DFT results

formula  space group  expt.  theory  remark  ΔEf [eV per atom]
SnSi5  I-4m2  -  WC  -  0.09
Co2YP2  I4/mmm  -  GGA-PBEsol  -  -1.14
SnCd  Pm-3m  -  r²SCAN+SOC  -  0.21
AuNiSb2  P-3m1  -  AM05  -  -0.20
Pd2AlIn3  Pn-3m  -  LDA  -  -0.45
ordered Sn0.4Si0.4Ge0.2  Cm  -  HSE  -  0.10
RhKF6  R-3  -  r²SCAN  -  -2.03
TeSe2  Cmmm  -  r²SCAN  doubtful: it includes the strain energy of another functional's geometry  0.09
gallium(II) selenide (GaSe)  C2/m  GaSe (phase not stated): formation enthalpy -145 kJ/mol (single crystal, 298.15 K, combustion and synthesis calorimetry)  PET-OMat-S+D3(BJ) (machine-learned potential)  -  -0.54
CuNiZr  I4mm  -  HSE  -  -0.29
ordered Ga2Sb0.5As0.5Bi  I-4  -  MACE-MPA-0 (machine-learned potential)  -  -0.10
ordered SbIn0.5Ga0.5S3  R3  -  r²SCAN  -  -0.45
ordered BaTe0.5SeS0.5  P1  -  r²SCAN  -  -1.57
MoMn2  I4/mmm  -  GGA-PBEsol  -  0.15
ordered HgS0.4Se0.6  R3m  -  GGA-PBEsol  -  -0.20
BiAlCdTe  R3m  -  GGA-PBEsol  -  -0.14
Ba3Sb2  P-3m1  Ba3Sb2 (phase not stated): formation enthalpy -733 kJ/mol  r²SCAN  -  -1.28
WV2Si2  P4/mbm  -  rMS-RPBEl  -  -0.38
NbLaSe4  P2/c  -  GGA-PBEsol  -  -1.19
CuMnF6  R-3  -  r²SCAN  not the ground state  -2.33
HfZr3V4Ge4  I4mm  -  rev-vdW-DF2  -  -0.64
HfSe  P63/mmc  -  SCAN  doubtful: it includes the strain energy of another functional's geometry  -1.15
Al2RhIr  Cmme  -  r²SCAN+D3(BJ)  -  -0.79
InZn2N  R-3m  -  r²SCAN+SOC  -  0.14
Lu3YO8  Cm  -  r²SCAN  -  -3.21
Al2Ga2PAs2Sb  P1  -  r²SCAN+rVV10  -  -0.44
PbNi2O4  Fd-3m  -  MS2  doubtful: it includes the strain energy of another functional's geometry  -1.12
AgAuNi2  Fm-3m  -  r²SCAN  -  0.23
AlHfSi  P-62m  -  PET-OMAD-S (machine-learned potential)  -  -0.53
ZnNiLa2  R3m  -  r²SCAN  -  -0.25
WPb2CaO6  C2/m  -  MS-PBEl  -  -1.86
WTaHf2S4Se4  C2/m  -  vdW-DF  doubtful: it includes the strain energy of another functional's geometry  -1.08